Computed values

| Formula | Space group | System | lab value | Theory | Remark | Result |
|---|---|---|---|---|---|---|
| zinc blende beryllium sulfide | No. 216 | at 9 GPa | - | LDA | - | hole mass (harmonic mean over directions) 0.434 m_e |
| rock-salt CsBr | Fm-3m | - | - | PBE+SOC | doubtful | hole mass (harmonic mean over directions) 1.363 m_e |
| GaAl2P2As | P3m1 | +3% biaxial strain in the (0001) plane | - | LDA | - | hole mass (harmonic mean over directions) 0.243 m_e; energy relative to the unstrained cell 20.58 meV/atom; mean in-plane stress, positive in tension 5.084 GPa |
| RbK3F4 | No. 221 | - | - | rSCAN | doubtful | hole mass (harmonic mean over directions) 2.297 m_e |
| 2H-SnS2 | P-3m1 | -2% biaxial strain in the (0001) plane | - | LDA (VWN) | - | hole mass (harmonic mean over directions) 0.528 m_e |
| ScGaAlN3 | No. 156 | - | - | GGA-PBE | - | hole mass (harmonic mean over directions) 0.707 m_e |
| perovskite potassium magnesium hydride | - | - | - | GGA-PBEsol | - | hole mass (harmonic mean over directions) 0.649 m_e; shear modulus (Hill average) 34.00 GPa; Young's modulus (Hill average) 78.19 GPa; elastic constant C11 73.75 GPa; elastic constant C12 18.94 GPa |
| GaAlN2 | No. 156 | - | - | GLLB-SC | - | hole mass (harmonic mean over directions) 0.896 m_e |
| layered lithium cobalt oxide | - | -3% biaxial strain in the (10-10) plane | - | PBEsol+U | doubtful | hole mass (harmonic mean over directions) 3.369 m_e |
| zinc-blende InP | F-43m | -2.4% uniaxial strain along [111] | unstrained InP (F-43m): hole mass = 0.64 m_e (density-of-states), Young's modulus = 89 GPa; unstrained InP (zincblende, F-43m): shear modulus = 36.5 GPa (isotropic polycrystal average) | GGA-PBEsol | - | hole mass (harmonic mean over directions) 0.120 m_e; shear modulus (Hill average) 31.93 GPa; Young's modulus (Hill average) 83.18 GPa; energy relative to the unstrained cell 4.865 meV/atom; uniaxial stress, positive in tension -2.526 GPa |
| InAl2As3 | No. 119 | - | - | SCAN | - | hole mass (harmonic mean over directions) 0.200 m_e |
| halite (sodium chloride) | - | at 2 GPa | - | GGA-PBEsol | - | hole mass (harmonic mean over directions) 1.165 m_e |
| wurtzite boron phosphide | - | - | - | RPBE+D3 | - | hole mass (harmonic mean over directions) 0.357 m_e |
| BeZnS2 | P3m1 | +3% uniaxial strain along [0001], other dimensions held | - | WC | - | hole mass (harmonic mean over directions) 0.524 m_e; energy relative to the unstrained cell 8.058 meV/atom; uniaxial stress, positive in tension 5.367 GPa |
| CdZnTe2 | No. 156 | - | - | rSCAN | - | hole mass (harmonic mean over directions) 0.258 m_e |
| cristobalite-type boron phosphate | No. 82 | +1% biaxial strain in the (100) plane | - | r²SCAN | - | hole mass (harmonic mean over directions) 3.728 m_e; energy relative to the unstrained cell 0.949 meV/atom; mean in-plane stress, positive in tension 2.130 GPa |
| 2H-aluminum nitride | - | at 3 GPa | AlN (P63mc) at ambient pressure: shear modulus = 131 GPa, C12 = 148.5 GPa (single crystal, ultrasonic pulse-echo); AlN (hexagonal, P63mc) at ambient pressure: Young's modulus = 308 GPa (ceramic); AlN (wurtzite, P63mc) at ambient pressure: C11 = 410 GPa (300 K) | GGA-PBEsol | - | hole mass (harmonic mean over directions) 0.658 m_e; shear modulus (Hill average) 119.5 GPa; Young's modulus (Hill average) 302.2 GPa; elastic constant C11 392.3 GPa; elastic constant C12 149.7 GPa |
| Ga4AsP3 | P-43m | - | - | LDA | - | hole mass (harmonic mean over directions) 0.171 m_e; energy of mixing from GaAs and GaP in the F-43m structure 5.084 meV/atom |
| half-Heusler ZrCoAs | - | - | - | r²SCAN | - | hole mass (harmonic mean over directions) 1.169 m_e |
| boron nitride | No. 216 | -3% biaxial strain in the (110) plane, other dimensions held | - | GGA-PBE | - | hole mass (harmonic mean over directions) 0.523 m_e; energy relative to the unstrained cell 36.23 meV/atom; mean in-plane stress, positive in tension -34.56 GPa |
| C | Fd-3m | +2% biaxial strain in the (001) plane, other dimensions held | unstrained C (diamond, Fd-3m): hole mass = 1.1 m_e (300 K) | GGA-PBE | - | hole mass (harmonic mean over directions) 0.337 m_e; energy relative to the unstrained cell 16.06 meV/atom; mean in-plane stress, positive in tension 21.59 GPa |
| 3C-gallium phosphide | - | - | hole mass = 0.6 m_e (single value) | r²SCAN | - | hole mass (harmonic mean over directions) 0.224 m_e |
| zinc blende aluminum phosphide | - | -0.5% biaxial strain in the (001) plane | - | PBE+D3 | - | hole mass (harmonic mean over directions) 0.353 m_e; energy relative to the unstrained cell 0.412 meV/atom; mean in-plane stress, positive in tension -0.643 GPa |
| lanthanum scandate | No. 187 | - | - | GGA-PBEsol | - | hole mass (harmonic mean over directions) 1.489 m_e; shear modulus (Hill average) 37.38 GPa; Young's modulus (Hill average) 101.3 GPa; elastic constant C11 157.1 GPa; elastic constant C12 103.9 GPa |